Computed values

When an O atom (neighbours Ga at 1.87 Å (which has 4 O), Ga at 1.95 Å (5 O), Ga at 2.02 Å (5 O)) in Ga-Zn-O in the amorphous phase (Ga:Zn at. ratio 5:1) (no defects, quench #8, broadening = 1 eV, energy calibrated to expt. ZnO peak) is calculated with r2SCAN with half a core hole (remark: not checked against measurements; a learned potential made the glass), the O K-edge absorption cross section at the 1st of 3 peaks is 1.26 Mb, the X-ray absorption cross-section σ at the 2nd of 3 O K-edge peaks is 0.71 Mb and the σ_abs at the 3rd of 3 O K-edge peaks is 0.56 Mb.
When an O atom (bonded to 4 In at 2.12 to 2.27 Å) (the lower in coupling of 2 such) in amorphous In-Ga-Zn-O (In:Ga:Zn = 10:1:1) (sample 7, generated by quenching, no defect introduced) is calculated with HSE06 on r2SCAN geometries (remark: such values missed their lab check; a learned potential made the glass), the C_Q (e²qQ/h) of ¹⁷O is -2.92 MHz.
We ran DFT-PBEsol on the InP(110)-supported Mn_3 cluster (bare support) (putative global minimum, unreacted with the surface) (remark: the same calculation in r2SCAN+rVV10 missed its lab check; an atom lies within the surface; includes a change of depth between the clusters; the intact adatom is only metastable; rests on an intact structure that is metastable against reacting with the surface; the flat form isn't level) and found that its reaction energy for cluster(N) → cluster(N−1) + isolated adatom, all adsorbed is 1.01 eV.
When polar o-Hf₀.₅Zr₀.₅O₂ with 3.12% of the cations replaced by Ba and 1.56% of the O sites left vacant as compensation (epitaxial constraint: polar phase (001), biaxial strain 0%, orientation of lowest energy for this phase, 1 SQS, Zr₁₆Hf₁₅BaO₆₃) is calculated with r2SCAN+rVV10, the Bader charge of Ba (average) is 1.53 e, the Bader charge of Hf (average) is 2.73 e, the Bader charge of Zr (average) is 2.68 e and the Bader charge of O (average) is -1.35 e.
We ran HSEsol on the Sn–Sn complex (Sn_Hf–Sn_Hf) in baddeleyite-type hafnium(IV) oxide (ground-state configuration in each charge state) (remark: not checked against measurements) and found that its algebraically smallest eigenvalue of P_ij, the elastic dipole tensor, in the -2 charge state with E_F at the valence-band edge (positive if the crystal expands) is 14.3 eV, its middle principal elastic dipole moment at charge -2, Fermi level at VBM (sign convention: positive expands the crystal) is 20.1 eV and its largest principal value of the elastic dipole tensor in charge state -2 with the Fermi level at the VBM (positive for lattice expansion) is 32.4 eV.
When a C atom (in C5HF6O2; bonded to O and 2 C; one of 2 alike) of reacted hexafluoroacetylacetone (enol) (split into C5HF6O2 (on Y) and H (on O)) on fluorinated bixbyite Y₂O₃(111) surface (3.1 bridging F/nm²) (adsorbate coverage of 0.52 per nm²) is calculated with HSE06 ΔSCF on r2SCAN+rVV10 geometries (remark: not checked against measurements; other products may be lower; less sure, as electrons probably drifted into a level that the hole pulls down), the core-level C 1s binding-energy shift (relative to C bonded to O and 2 C in gaseous Hhfac, a mean over 2 such atoms) is -1.82 eV.
We ran r2SCAN on HSE06 geometries on the vacancy–Mn complex (v_Ga–Mn_Ga) in gallium mononitride (GaN) (charge -3, spin 2, about Cs symmetry, nucleus: Mn with 4 N at 1.83 to 2.07 Å, part of the defect and with the most spin) (remark: transition-metal guests' couplings missed their lab check; may be spin-contaminated; the orbital term is left out, and may be large) and found that its isotropic ⁵⁵Mn HFC a_iso is -69.6 MHz and its ⁵⁵Mn anisotropic hyperfine coupling b (A∥ = a + 2b) is -20.2 MHz.
We ran DFT-HSE06 on the Y–Y complex (Y_Al–Y_Al) in aluminium nitride (AlN) (charge -1, spin 1/2, about Cs symmetry, nucleus: Y with 5 N at 2.15 to 3.03 Å, part of the defect and with the most spin, mean of 2 alike) (remark: hardly checked against measurements for such a metal; the orbital term is left out, and may be large; the isotropic part lacks core polarization) and found that its ⁸⁹Y HFC principal value (smallest in magnitude) is -36.8 MHz, its ⁸⁹Y principal hyperfine coupling constant (intermediate in magnitude) is -38.9 MHz and its largest-magnitude principal component of A(⁸⁹Y) is -71.0 MHz.
We ran DFT-r2SCAN on interstitial Ge (Geᵢ) in vanadium(III) nitride (VN) (P6̄m2, No. 187) (remark: not checked against measurements; it pushes an atom of N off its site) and found that its heat of solution of Ge from bulk germanium is 12.10 eV.
When interstitial O (charge -2; 0.6 Å into the amorphous Al2O3 from the interface; nearest its centre are O at 0.0 Å, Al at 1.8 Å and Al at 1.9 Å) in a stack of Al₂O₃ on InGaZn₄O₇ (both amorphous) is calculated with PBEsol on HSE06 geometries (remark: atoms' shifts narrowly missed their lab check; one small model of the interface; includes a wider rearrangement of the stack), the initial-state O 1s BE shift due to the defect for the atom with the lower of 2 distinct values 2.7 Å from its center is -0.75 eV, the defect-induced O 1s XPS binding energy shift in the initial-state approximation for the one atom of the higher-valued of 2 types located 2.7 Å from the center of the defect is -0.41 eV, the defect-induced Al 2p BE shift in the initial-state approximation (one atom, 2.7 Å from the defect center) is -0.83 eV, the defect-induced O 1s BE shift in the initial-state approximation (one atom, 2.8 Å from the defect center) is -1.13 eV, the initial-state O 1s BE shift due to the defect for the atom with the lower of 2 distinct values 2.9 Å from its center is -1.09 eV and the defect-induced O 1s XPS binding energy shift in the initial-state approximation for the one atom of the higher-valued of 2 types located 2.9 Å from the center of the defect is -0.74 eV.
We ran ωB97M(2) with measured sublimation enthalpies on the reaction 5/3 AlH3(N(CH3)3)(g) + WBr5(g) → W(s) + 5/3 AlBr3(g) + 5/3 N(CH3)3(g) + 5/2 H2(g) (remark: the same calculation in ωB97M-V missed its lab check) and found that its 298 K reaction enthalpy is -4.33 eV.
We ran HSE06-D3(BJ)//r2SCAN+rVV10 on the etch step (*O)SiF3 + H(g) → *O• + SiHF3(g) (H• breaking the last Si-O back bond, from the Si side; once the site has reacted with 1 HF) on low-quartz SiO₂ (0001) surface covered with geminal silanols at 9.7 OH groups per nm² (supercell cross-section 1.44 nm²) and found that its position of the slab's lowest empty electronic level after the step and loss of any gaseous product (vacuum level set to zero) is -5.89 eV.
We ran r2SCAN+rVV10//rev-vdW-DF2 on the reaction Hf(CH3O)(MeCp)2(CH3)* → Hf(MeCp)2(CH3)* + CH3O* on Si-terminated HfSi(210) (axes b < c < a) (remark: this method puts whole depositions too far uphill) and found that its ΔE of reaction with adsorbates at infinite separation is 0.01 eV.
When the Rh_Nb defect 4.1 Å beneath the Si-terminated (101̄2) surface of NbSi₂ is calculated with r2SCAN+rVV10 on rescaled rev-vdW-DF2 geometries (remark: the same calculation in rev-vdW-DF2 missed its lab check on pure metals), the formation energy of substitutional Rh on the Nb site (referenced to the elemental solids) is 0.99 eV.
We ran optB88-vdW//rev-vdW-DF2 on MoO₂(CH₃)I(a) → MoO₂I(a) + CH₃(a) on the molybdenum (111) surface (remark: this method puts whole depositions too far uphill; a pose with a barely broken bond is lower) and found that its ΔE of reaction with adsorbates at infinite separation is -0.37 eV.
When the aqueous cleavage of the Si-O bond of Si-OH at a corner of the cube Si8O12, whose other corners bear H (a cluster model of SiO2) by H3PO4 (explicit solvation by 3 further H2O, 1 mol dm⁻³ etchant, by an associative mechanism) is calculated with PBE0-D3(BJ)/SMD//B3LYP-D4 (remark: this method missed its lab check; the change with temperature is unreliable; a structure keeps a stray imaginary mode; the vibrations don't confirm a saddle), the base-10 logarithm of the per-bond Eyring rate in s⁻¹ at 80 °C and an etchant concentration of 1 mol L⁻¹ is -0.2 and the base-10 logarithm of the per-bond Eyring rate in s⁻¹ at 160 °C and an etchant concentration of 1 mol L⁻¹ is 0.0.
When GaAs (F-43m) with a substitutional calcium concentration of 1.4×10²¹ cm⁻³ (6.25% of the gallium sublattice) (periodic charge-neutral doping, pristine r2SCAN lattice constants, SOC not included) is calculated with DFT-r2SCAN (remark: the same calculation in HSE06 missed its lab check), the calculated bandgap shift of the undoped host with the same number of holes and a uniform compensating background is 0.012 eV, the absorption-edge upshift ΔE (undoped host + jellium, same hole concentration p) is 0.650 eV, the optical mass of the pristine host at the same hole density with compensating jellium is 0.439 m₀ and the unscreened ħω_p (undoped host, same hole concentration in jellium) is 2.08 eV.
We ran transition-state theory on RPBE//r2SCAN+rVV10 on the reaction PH3(g) → PH2* + H* (dissociative adsorption) at two neighbouring top atoms (bare C and bare C) on diamond (111) (H-terminated apart from the reacting site) (periodic surface cell, 0.88 nm²) (remark: r2SCAN+rVV10 missed its lab check on barriers; a spin crossing wasn't calculated; a structure isn't fully relaxed; its electronic state is in doubt) and found that its base-10 logarithm of the per-site rate (s⁻¹, per free site) of barrier crossing from the gas at 1 Torr and 700 °C is 2.3, its base-10 logarithm of the per-site rate (s⁻¹, per free site) of barrier crossing from the gas at 1 Torr and 900 °C is 2.5 and its base-10 logarithm of the per-site rate (s⁻¹, per free site) of barrier crossing from the gas at 1 Torr and 1100 °C is 2.8.
When a Zn atom (with a share of the trapped electrons; neighbours O at 2.03, 2.08 and 2.09 Å; nearest metal Ga at 2.50 Å; 1.66 Å from the defect) at an O vacancy holding one H (charge -1; as H on metal; the missing O was bonded to 2 Ga and 1 Zn; nearest metals Zn at 1.7 Å, Ga at 1.7 Å, Ga at 2.1 Å, Zn at 3.4 Å and Ga at 3.5 Å) in amorphous Ga-Zn oxide (Ga:Zn = 1:1) is calculated with LAK ΔSCF on r2SCAN geometries (remark: not checked against measurements; a learned potential made the glass; metals trap two of the electrons; without the cell's charged background, about 0.2 eV higher per unit of positive charge), the Zn 2p chemical shift in binding energy, referenced to the average of all Zn sites in the defect-free film is 0.06 eV.
We ran rev-vdW-DF2 on the band of the umbrella of CH3 bonded to C (mixed with the wag of CH2 bonded to C and N; 7 modes per cell) at the reacting site after the step Si-H* + Hf(NEt2)4 → Si-Hf(NEt2)3* + HNEt2 on H-saturated Si(100)-2×1 (two H per dimer, one on each Si) (supercell cross-section 1.2 nm²) (remark: not checked against measurements; the product may have lower forms) and found that its I_IR per cell (E ⊥ surface) is 10 km/mol.
When an In vacancy with added 3 H near the interface of amorphous HfO2 on amorphous In2O3 (3.0 Å into the amorphous In2O3 from interface 1) is calculated with DFT-r2SCAN (remark: one site in one model; includes a wider rearrangement of the stack; an unsure charge correction; not checked against measurements), the H binding energy, positive when bound, referenced to 3 separate H_i 4.9 Å into a-In₂O₃, E_F at the VBM of a-In₂O₃ is -0.03 eV.
When the decomposition of adsorbed SiCl₄ to adsorbed SiCl₃ and adsorbed Cl on silicon-terminated tetragonal WSi₂(112) with 4.8 preadsorbed chlorine atoms per square nanometer (cell cross-section 1.24 nm^2) is calculated with rev-vdW-DF2 (remark: this method missed its lab check on clean surfaces' barriers; the barrier may be too high, as the path starts above the reactants' lowest state; the surface itself rearranges; the layer rearranges into a higher form than its reference, and a lower one may exist), the E_TS − E_IS, with the adsorbed reactant as initial state is 1.67 eV and the apparent activation energy relative to the gas-phase reactant is 1.42 eV.
When niobium(III) nitride (NbN) (Fm3̄m, No. 225) (under [210] uniaxial tensile stress) is calculated with DFT-r2SCAN (remark: in r2SCAN the structure is unstable, or nearly so, even before it's strained), the lateral strain normal to both the tensile axis and [001] at 1% elongation is -0.6 %, the lateral strain normal to both the tensile axis and [001] at 2.5% elongation is -1.4 %, the lateral strain normal to both the tensile axis and [001] at 3.8% elongation is -2.0 %, the lateral strain normal to both the tensile axis and [001] at 4.4% elongation is -2.3 %, the lateral strain normal to both the tensile axis and [001] at 5% elongation is -2.7 % and the lateral strain normal to both the tensile axis and [001] at 6.2% elongation is -3.4 %.
We ran B3LYP-D4/C-PCM on the first transition state in the aqueous cleavage of the Ge-O bond of Ge(GeH3)(OH)2-OGeH3 (a cluster model of germanium's native oxide) by F⁻ (3 further explicit waters, etchant at 1 mol/L, associative path; at this point: Ge-F forms) and found that its internuclear distance of the scissile Ge–O bond to the leaving group is 1.821 angstrom, its abs(ν_imag) is 76 cm^-1, its Ge···F distance for the bond being formed is 2.497 angstrom and its attack angle relative to the bond to the leaving group is 171 degrees.
We ran HSE06 on r2SCAN geometries on an O atom (bonded to 3 Ga at 1.87 to 1.96 Å) in amorphous In-Ga-Zn-O (In:Ga:Zn = 1:2:1) (sample 7, generated by quenching, no defect introduced) (remark: such values missed their lab check; a learned potential made the glass) and found that its C_Q (e²qQ/h) of ¹⁷O is 6.14 MHz.
When an ordered monolayer of the thiol C4H10S (R-SH → RS* + H*, R = butyl, H* on a surface anion) on bare β-Ga2O3(010) (4.37 molecules per nm², 3 per cell) is calculated with optB88-vdW on rev-vdW-DF2 geometries (remark: this kind of calculation missed its lab check; such changes were mostly too negative), the ΔWF upon coating (vacuum-level offset, band bending not included) is -1.48 eV.
We ran HSE06 on r2SCAN geometries on an O atom (bonded to 3 In and 1 Zn; 3.21 Å from the defect) at interstitial H (charge +1; as a hydroxyl; nearest metals In at 2.5 Å, In at 2.6 Å, Zn at 2.6 Å, In at 2.7 Å and Zn at 2.7 Å) in amorphous In-Ga-Zn-O (In:Ga:Zn = 5:1:3) (remark: such values missed their lab check; a learned potential made the glass) and found that its C_Q (e²qQ/h) of ¹⁷O is 1.98 MHz.
When an In atom (bonded to 5 O; to 6 O without the defect; 2.24 Å from the defect) at an O vacancy holding two H (charge +2; as one H on metal and a hydroxyl; the missing O was bonded to 1 In and 2 Ga; nearest metals Ga at 1.8 Å, In at 2.2 Å, Ga at 2.5 Å, Ga at 3.4 Å and Ga at 3.8 Å) in amorphous In-Ga-Zn-O (In:Ga:Zn = 2:3:1) is calculated with LAK on r2SCAN geometries (remark: such values missed their lab check, which had only other elements; a learned potential made the glass), the nuclear quadrupole interaction constant C_Q(¹¹⁵In) is 144 MHz.
When the step Ti(CH₃)Cl₂* → TiCl₂* + CH₃* on the (131) surface of C54-TiSi₂ (a < b < c) with Si/Ti termination is calculated with rev-vdW-DF2 (remark: this method puts whole depositions too far uphill), the ΔE of reaction with adsorbates at infinite separation is -0.16 eV.
We ran DFT-r2SCAN on nickel replacing gallium at the phosphorus core of the Lomer edge dislocation in gallium monophosphide (GaP) (F4̄3m, No. 216) (Burgers vector 1/2⟨110⟩, line along ⟨110⟩, glide plane (001), core structure: 5/7 ring, one defect per 15.4 Å of line) (remark: not checked against measurements; the crystal between the cell's cores is strongly sheared) and found that its Fermi level above the bulk VBM at which the defect in the bulk changes between charge states 0 and -1 is 0.47 eV and its Fermi level above the bulk VBM at which the defect in the bulk changes between charge states -1 and -2 is 1.31 eV.
We ran r2SCAN+rVV10 on the etch reaction 1/2 Fe2O3(s) + 3 CH3OH(g) → Fe(OCH3)3(g) + 1.5 H2O(g) of Fe₂O₃ (bulk) (R-3c) and found that its overall reaction energy, normalized per atom removed is 2.13 eV.
We ran DD-r2SCAN on Cu on Zn's site next to Sn on Zn's site in wurtzite ZnO (P63mc) (in its lowest form at each charge) (remark: its two charges lie on unlike sites or axes; not checked against measurements) and found that its ε(2+/+) − E_v is 2.37 eV, its rate of change with pressure of E_T − E_V for the (+2/+1) level is -4 meV/GPa and its pressure dependence of the (+2/+1) level depth below E_C, d(E_C − E_T)/dP is 20 meV/GPa.